First-principles data

Compound, Case, Functional, Remark, C_Q(⁷¹Ga) [MHz]
low-density non-crystalline InGaZnO4 (mass density 5.24 g/cm³), "Ga atom (bonded to 4 O; 3.67 Å from the defect) at an O vacancy (charge +2; the missing O was bonded to 2 Ga and 1 Zn; nearest metals Zn at 1.7 Å, Ga at 2.6 Å, Ga at 2.8 Å, Ga at 3.6 Å and Ga at 3.7 Å)", LAK on r2SCAN geometries, such values missed their lab check; a learned potential made the glass; includes a lasting rearrangement of the glass, 22.7